Formula, Space group, System, Functional, Remark, Surface energy [J/m^2]
Nb6Cu7(10-11) surface, R-3m, 12.6 Å thick film, HSE06, doubtful: it includes the strain energy of another functional's geometry, 2.16
TaNi4Al5(110) surface, P4/mmm, 8.0 Å thick film, HSE12s, doubtful: it includes the strain energy of another functional's geometry, 1.95
CaC2-type CeC2(110) surface, -, 7.9 Å thick film, r2SCAN+D4, -, 0.93
PbSnS2(100) surface, Pmmn, 4.1 Å thick film, WC, doubtful: it includes the strain energy of another functional's geometry, 0.25
MgHfZrAg(110) surface, P4mm, 6.7 Å thick film, MACE-MPA-0 (machine-learned potential), -, 1.30
HfZrAsP, P-3m1, "(11-20) surface, 3.7 Å film", HSE06, doubtful: it includes the strain energy of another functional's geometry, 1.33
CrNi5(110) surface, P4/mmm, 8.6 Å thick film, HSE12, doubtful: it includes the strain energy of another functional's geometry, -0.07
ferberite (FeWO4), -, "(001) face, 9.8 Å thick film", r2SCAN+rVV10, doubtful: it includes the strain energy of another functional's geometry, 1.29
ZnO(110) surface, I4cm, 13.5 Å thick film, rigid-ion Morse (force field), -, 1.01
Pd8Zn3P2, Cmmm, "(110) surface, 13.0 Å film", GGA-PBEsol, -, 1.11
CdZnS2, Pmn21, "(100) surface, 7.9 Å film", vdW-DF-C09, doubtful: it includes the strain energy of another functional's geometry, 0.58
CuGePSe(11-20) surface, R3m, 13.4 Å thick film, GGA-PBEsol, -, 0.57